Computed values

rock-salt LiBr [Fm-3m] by r²SCAN -> net moment 0.0 μB per atom
Bi₂TeS₅ [Cmcm, orthorhombic] by r2SCAN+rVV10 -> volume 30 Å³ per atom